First-principles data

compound; case; method; remark; result
amorphous Si3N4 with 4.3 × 10¹⁴ F/cm² and 4.3 × 10¹⁴ NH/cm²; reaction F* + BuSH → SBu* + HF (BuSH = butanethiol), at a gas pressure of 10 Pa, in a 1.16 nm² simulation cell; transition-state theory on r2SCAN+rVV10; "this method missed its lab check on sticking probabilities; its edge-sharing tetrahedra may be unusually reactive; one patch of a glass that a learned potential made; the slab has a lower form"; "log₁₀ of the net reaction rate per surface site (s⁻¹) at 150 °C, side reactions ignored -15.1; log₁₀ of the net reaction rate per surface site (s⁻¹) at 250 °C, side reactions ignored -12.5; log₁₀ of the net reaction rate per surface site (s⁻¹) at 350 °C, side reactions ignored -10.7; log₁₀ of the net reaction rate per surface site (s⁻¹) at 450 °C, side reactions ignored -9.4"
amorphous SiO2 with 4.1 OH/nm²; "reaction Mo(CO)6 → Mo(CO)5* + CO at a full inhibitor layer of benzotriazole (bound by benzotriazole + OH* → C6H4N3* + H2O; 2.1 per nm²), at a gas pressure of 10 Pa, in a 1.45 nm² simulation cell"; transition-state theory on ωB97M-V//r2SCAN+rVV10; "not checked against measurements; one patch of a glass that a learned potential made; the slab has a lower form; with estimated vibrations"; "log₁₀ of the net reaction rate per surface site (s⁻¹) at 150 °C, side reactions ignored -7.9; log₁₀ of the net reaction rate per surface site (s⁻¹) at 250 °C, side reactions ignored -6.5; log₁₀ of the net reaction rate per surface site (s⁻¹) at 350 °C, side reactions ignored -5.5"
bare tungsten(110); "reaction Hf(OiPr)4 → C12H27HfO4* + H* (by C-H scission; Hf(OiPr)4 = tetraisopropoxohafnium), at a gas pressure of 10 Pa, in a 1.48 nm² simulation cell"; transition-state theory on rev-vdW-DF2//r2SCAN+rVV10; "this method missed its lab check on sticking probabilities; with estimated vibrations"; "log₁₀ of the net reaction rate per surface site (s⁻¹) at 150 °C, side reactions ignored 4.1; log₁₀ of the net reaction rate per surface site (s⁻¹) at 250 °C, side reactions ignored 4.1; log₁₀ of the net reaction rate per surface site (s⁻¹) at 350 °C, side reactions ignored 4.0; log₁₀ of the net reaction rate per surface site (s⁻¹) at 450 °C, side reactions ignored 4.0"
amorphous HfO2 with 6.7 OH per nm²; "reaction O-H* + HfCp(OMe)3 → O-Hf(C5H5)(OMe)2* + MeOH (HfCp(OMe)3 = (cyclopentadienyl)trimethoxohafnium) at a full inhibitor layer of bis(dimethylamino)dimethylsilane (bound by SiMe2(NMe2)2 + H* → SiC4H12N* + C2H7N; 1.7 per nm²), less one molecule per cell,, 1.19 nm² cell, gas at 10 Pa"; transition-state theory on HSE06-D3(BJ)//r2SCAN+rVV10; "not checked against measurements; one patch of a glass that a learned potential made; with estimated vibrations"; "log₁₀ of the net reaction rate per surface site (s⁻¹) at 150 °C, side reactions ignored 4.1; log₁₀ of the net reaction rate per surface site (s⁻¹) at 250 °C, side reactions ignored 4.1; log₁₀ of the net reaction rate per surface site (s⁻¹) at 350 °C, side reactions ignored 4.0"
bare Cu(111); "reaction PhSH → SPh* + H* (by S-H scission; PhSH = benzenethiol), 0.88 nm² cell, gas at 10 Pa"; transition-state theory on r2SCAN+rVV10; "this method missed its lab check on sticking probabilities; assumes that the H is carried off"; "log₁₀ of the net reaction rate per surface site (s⁻¹) at 150 °C, side reactions ignored 4.4; log₁₀ of the net reaction rate per surface site (s⁻¹) at 250 °C, side reactions ignored 4.3; log₁₀ of the net reaction rate per surface site (s⁻¹) at 350 °C, side reactions ignored 4.3; log₁₀ of the net reaction rate per surface site (s⁻¹) at 450 °C, side reactions ignored 4.3"
bare ruthenium(0001); "reaction AlMe2(OiPr) → AlMe(OiPr)* + Me* (AlMe2(OiPr) = isopropoxodimethylaluminium) at a full inhibitor layer of (dimethylamino)trimethylsilane (bound by SiMe3(NMe2) → SiC5H14N* + ½ H2; 1.9 per nm²), less one molecule per cell,, at a gas pressure of 10 Pa, in a 1.57 nm² simulation cell"; transition-state theory on optB88-vdW//r2SCAN+rVV10; "not checked against measurements; an unconfirmed saddle; with estimated vibrations"; "log₁₀ of the net reaction rate per surface site (s⁻¹) at 150 °C, side reactions ignored 4.3; log₁₀ of the net reaction rate per surface site (s⁻¹) at 250 °C, side reactions ignored 3.9; log₁₀ of the net reaction rate per surface site (s⁻¹) at 350 °C, side reactions ignored 3.4"
amorphous Al2O3 with 7.2 OH/nm²; "reaction [C5H9O2]* + Mo(CO)6 → [C5H9O2]Mo(CO)5* + CO at a full inhibitor layer of pivalic acid (bound by tBuCOOH + OH* → C5H9O2* + H2O; 3.6 per nm²), at a gas pressure of 10 Pa, in a 1.11 nm² simulation cell"; transition-state theory on optB88-vdW//r2SCAN+rVV10; "not checked against measurements; one patch of a glass that a learned potential made; the slab has a lower form; with estimated vibrations"; "log₁₀ of the net reaction rate per surface site (s⁻¹) at 150 °C, side reactions ignored -16.5; log₁₀ of the net reaction rate per surface site (s⁻¹) at 250 °C, side reactions ignored -13.4; log₁₀ of the net reaction rate per surface site (s⁻¹) at 350 °C, side reactions ignored -11.3"
amorphous WO3 with 4.1 OH per nm² (a model of tungsten's native oxide); "reaction AcOH → OAc* + H* (by O-H scission; AcOH = acetic acid), 1.46 nm² cell, gas at 10 Pa"; transition-state theory on ωB97M-V//r2SCAN+rVV10; "r2SCAN+rVV10 missed its lab check on sticking probabilities; a higher saddle may lie on the way; an unconfirmed saddle; one patch of a glass that a learned potential made; the product can fall back, so it assumes a further step that takes 1 s; with estimated vibrations"; "log₁₀ of the net reaction rate per surface site (s⁻¹) at 150 °C, side reactions ignored -4.0; log₁₀ of the net reaction rate per surface site (s⁻¹) at 250 °C, side reactions ignored -5.6; log₁₀ of the net reaction rate per surface site (s⁻¹) at 350 °C, side reactions ignored -6.7; log₁₀ of the net reaction rate per surface site (s⁻¹) at 450 °C, side reactions ignored -7.5"